r2SCAN gives the vacancy–H complex ($\mathrm{V_{Se}}$–$\mathrm{H_{i}}$) in 2H-tungsten diselenide (space group P6$_3$/mmc) (2H polytype, at the measured lattice, charge +1, C3v symmetry) an average H–W bond length over 3 bonds to the defect H of 2.043 Å and a total spin magnetic moment of 0 μB.